First-principles data

According to r2SCAN+rVV10, a neutral Y atom on Ga's site in clean GaN(0001)-2×2 with Ga adatoms (1.05 nm² cell) (remark: includes a rearrangement of the surface) has a Bader charge of the Y atom (in the top atomic layer (a site that bears an adatom)) of 1.94 e, a Bader charge of the Y atom (in the top atomic layer (a threefold site)) of 2.01 e, a Bader charge of Y in the third atomic layer of 2.00 e and a Bader atomic charge of Y in the fifth atomic layer from the surface of 2.00 e.
At the r2SCAN+rVV10 level, a top Y atom (originally bonded to 3 O and 3 F) carrying 2 OCH3 (the surface has 2 F fewer) on fluorinated bixbyite Y2O3(111), with 3.1 F per nm² (1.94 nm² cell) shows a Bader atomic charge of Y of 2.23 e, a net Bader charge of all ligands of -1.59 e, an outward shift of the Y atom of 0.00 Å, a shortest Y-surface bond distance, d_min of 2.19 Å and a number of remaining Y–surface bonds of 4.